Simulation summary

## tetragonal Eu2GeMoO8 (space group I-4, tetragonal)
r2SCAN results
ab-plane hole mass: 3.7 m_0
hole effective mass along c: 24 m_0